Computed values

Calculations on gaseous ZrH2Cl (name: chlorodihydridozirconium) with binary-encounter-Bethe (BEB) theory on G0W0 levels//ωB97X-D3(BJ) (remark: not checked against measurements; a structure keeps a stray imaginary mode) yield an electron-impact ionisation rate coefficient for Maxwellian electrons at kT = 2 eV of 4.8e-16 m³/s, an electron-impact ionisation rate coefficient for Maxwellian electrons at kT = 3 eV of 3.3e-15 m³/s, an electron-impact ionisation rate coefficient for Maxwellian electrons at kT = 5 eV of 1.9e-14 m³/s and an electron-impact ionisation rate coefficient for Maxwellian electrons at kT = 10 eV of 8.3e-14 m³/s.
Calculations on an O atom (neighbours Ga at 1.84 Å (which has 4 O), Ga at 1.88 Å (4 O), Ga at 1.92 Å (5 O); 1.85 Å from the defect) at an O vacancy (charge +2; the missing O was bonded to 2 Ga and 1 Zn; nearest metals Ga at 1.9 Å, Ga at 2.2 Å, Zn at 2.5 Å, Ga at 3.4 Å and Ga at 3.5 Å) in amorphous Ga-Zn-O with Ga:Zn = 2:1 with LAK with a full core hole on r²SCAN geometries (remark: such values missed their lab check; a learned potential made the glass) yield an O K-edge absorption onset shift relative to the same atom without the defect of 0.30 eV and an O K-edge absorption centroid shift relative to the same atom without the defect of -0.16 eV.
With harmonic transition-state theory on r²SCAN+rVV10//rev-vdW-DF2, we obtain for MoO<sub>2</sub>Cl<sub>2</sub>* → MoOCl<sub>2</sub>* + O* on I-precovered, Si-terminated Mo<sub>3</sub>Si(110) (5.9 I/nm²) (slab cell with a surface area of 1.35 nm²) (remark: the same calculation in rev-vdW-DF2 missed its lab check on clean surfaces' barriers; the barrier may be far too high, as the path may not begin at the reactant's lowest pose; the saddle has no imaginary mode on a rigid slab; the layer rearranges into a higher form than its reference, and a lower one may exist; may be too fast, as any rise to the separated fragments isn't counted) a log10 of the forward rate coefficient in s⁻¹ at 200 °C of 6.3, a log10 of the forward rate coefficient in s⁻¹ at 300 °C of 7.3, a log10 of the forward rate coefficient in s⁻¹ at 400 °C of 8.1 and a decadic logarithm of the reactive sticking coefficient at 300 °C in the absence of blocking by the layer of -5.0.
With PBEsol ΔSCF on r²SCAN+rVV10 geometries, we obtain for a C atom (in C5O5W; bonded to O and W; C-O 1.14 Å, C-W 2.05 Å) of the adsorbed product of the step W(CO)6 → W(CO)5* + CO* on clean Pt(111) (surface coverage 0.94 nm⁻²) (remark: its lab check passed, but had no case like this; the program warned about the relaxation's electronic state; the product may have lower forms) a C 1s binding energy (referenced to the Fermi level, calibrated to one measured line) of 285.66 eV.
With LC-ωPBE-D3(BJ)/SMD//B3LYP-D4, we obtain for the reaction of HCl with Cd(OH)(H<sub>2</sub>O)<sub>2</sub>–SeH (model compound for CdSe) that cleaves the Cd–Se linkage in aqueous solution (3 extra explicit H2O, [preassociated etchant] = 1 M, via initial coordination of the entering group to the metal) (remark: this method missed its lab check; the metal has fewer neighbors than in many solids, so may react far more easily than its film; the metal may hold too few waters; ωB97M-V's barriers on metals are below measured ones) an activation free energy at 25 °C (largest rise from the reactants or any earlier minimum) of 49.1 kJ/mol and a log10 of the pseudo-first-order Eyring rate constant per bond in s⁻¹ at 25 °C and 1 mol/L preassociated etchant of 4.2.
Calculations on an O atom (neighbours Ga at 1.86 Å (which has 4 O), Ga at 1.92 Å (4 O), Ga at 1.95 Å (5 O)) in amorphous In-Ga oxide (In:Ga = 2:1) (defect-free, quenched sample 1, 1 eV broadening, energy scale calibrated to ZnO's measured peak) with r²SCAN with half a core hole (remark: not checked against measurements; a learned potential made the glass) yield a cross section at the 1st of 3 maxima in the O K-edge NEXAFS spectrum of 1.58 Mb, an O K-edge XANES peak height (absolute cross section, 2nd of 3 peaks) of 1.13 Mb and an O K-edge XANES intensity at the top of peak 3 of 3 (as a cross section) of 0.87 Mb.
Calculations on regular Si-Si bond + H, near the SiO<sub>2</sub>/Si<sub>0.25</sub>Ge<sub>0.75</sub>(001) interface (Si<sub>0.25</sub>Ge<sub>0.75</sub> relaxed) (in the Si<sub>0.25</sub>Ge<sub>0.75</sub>, 0.7 Å away from interface 2) with r2SCAN (remark: one site in one model; the passivant doesn't stay bonded at the defect; the defect moves or rebonds away from this site; its rebonding leaves an atom further out short of a bond; not checked against measurements) yield a ΔE<sub>rxn</sub> for passivation at E<sub>F</sub> = (E<sub>C</sub> + E<sub>V</sub>)/2 of Si<sub>0.25</sub>Ge<sub>0.75</sub> (molecular H<sub>2</sub> reservoir, negative = exothermic) of 0.92 eV.
Calculations on GaSb (F-43m) with Se on 3.12% of the Sb sites (5.5×10²⁰ cm⁻³) (periodic array of neutral dopants, at the undoped r2SCAN+rVV10 lattice, no spin-orbit coupling) with r2SCAN (remark: not checked against measurements) yield a shift of the valence band maximum on doping, referenced to the host atomic cores of -0.077 eV, a Bloch character retained by the valence band edge of 97 %, a selenium character of the valence band edge of 1.2 %, a CBM shift upon doping, with host-core alignment of -0.143 eV, a retained spectral weight at the conduction band minimum (CBM) of 96 % and a Se character of the CBM of 2.5 %.